crystal & space group & case & functional & volume [Å³ per atom] \\
\hline
CuBe2AlTe4 & #82 & - & HSE06+D3 & 23.6 \\
Li2PtO3 & C2/m & - & r2SCAN & 9.3 \\
BaNH & #129 & - & r2SCAN+rVV10 & 18.1 \\
LaCuZnAs2 & #156 & - & r2SCAN & 21.2 \\
GeO & #62 & - & vdW-DF3-opt2 & 16.0 \\
LaIrSb & #62 & - & r2SCAN & 23.4 \\
WOSe2 & #125 & - & r2SCAN+rVV10 & 27.7 \\
AcPd2In & Pnma & - & r2SCAN & 23.4 \\
BaSrSi2O6 & #4 & - & r2SCAN & 15.2 \\
La2BiBr2 & #166 & - & vdW-DF3-opt2 & 35.0 \\
Na3VO4 & #114 & no spin & r2SCAN & 12.7 \\
Cs2YbCl4 & #139 & - & r2SCAN+rVV10 & 34.7 \\